r²SCAN gives wolframite-type InVO₄ [P2/c, monoclinic] a calculated Kane energy E_P of the lowest direct interband transition of 0.32 eV.

r²SCAN predicts that Ti₂TcRu [Fm3̄m, cubic] has a bulk modulus K of 222 GPa.